DFT results

Calculations on gas-phase ligand exchange between HfH<sub>2</sub>(CH<sub>3</sub>O)<sub>2</sub> and AlH<sub>3</sub> to form HfH<sub>3</sub>(CH<sub>3</sub>O) and AlH<sub>2</sub>(CH<sub>3</sub>O) with ωB97M-V//ωB97X-D3(BJ) (remark: not checked against measurements; the saddle lies below the separated products) yield an activation enthalpy at 298 K (from separated reactants, singlet path) of -59.2 kJ/mol.

With r2SCAN meta-GGA, we obtain for the B<sub>Be</sub>-B<sub>Be</sub> complex in bromellite (BeO) (lowest-energy structure taken separately for each charge) (remark: not checked against measurements) a relaxation volume (charge 0) of 2.4 Å³, a slope of the formation energy with tensile biaxial strain in the (001) plane (charge 0) of -79 meV/%, a slope of the formation energy with tensile strain under uniaxial stress along [100] (charge 0, minimum over orientations) of -175 meV/% and a slope of the formation energy with tensile strain under uniaxial stress along [100] (charge 0, maximum over orientations) of 76 meV/%.

Calculations on a Cd<sub>C</sub> center in diamond (C) (0 charge state, spin-1, near-C_3v symmetry) with PBEsol on HSE06 geometries (remark: such values missed their lab check; not corrected for spin contamination) yield a zero-field splitting D (spin-spin part only) of 1706 MHz and a size of the zero-field splitting E (spin-spin part only) of 0.00 MHz.

Calculations on the adsorbed product of the step O-Hf(C5H5)(NMe2)2* + H2O → O-Hf(C5H5)(NMe2)(OH)* + HNMe2 (earlier: HfCp(NMe2)3 binds at O-H and loses NMe2 as HNMe2) on hydroxylated hexagonal La2O3(0001), with 10.0 OH per nm² (coverage 0.83 per nm²) with r2SCAN on r2SCAN+rVV10 geometries (remark: one of several forms of this termination; the surface is metastable, as it has a lower form; the product may have lower forms) yield a shift of the vacuum level by the adsorbate (relative to the adsorbate-free surface) of 0.53 eV.